(100)-oriented CdCu2GeS4 surface [I-42m, No. 121], 10.9 Å slab by PBEsol → electron affinity 5.0 eV
(11-20)-oriented SnGeSeTe surface [R3m, No. 160], 8.4 Å slab by r2SCAN → electron affinity 4.0 eV
(11-20)-oriented Al3InP2Sb2 surface [P3m1, No. 156], 6.3 Å slab by SCAN+rVV10 → electron affinity 4.5 eV
(110)-oriented ordered Sr0.75Ca0.25S surface [P4/mmm, No. 123], 14.7 Å slab by r2SCAN → electron affinity 1.9 eV